First-principles data

Crystal  Space group  System  Functional  Polarization contrast in reflectance at 808 nm [points]  Average 400–700 nm optical absorption per particle volume for a small spherical nanoparticle in water [μm² per μm³]  Average 700–1350 nm optical absorption per particle volume for a small spherical nanoparticle in water [μm² per μm³]  Mean interband contribution to Im ε between 800 and 2500 nm
Ag2Cu2Ga6O9  P21/m  wavelength: 808, thickness: 10  r2SCAN meta-GGA  15  28.7  27.8  8.2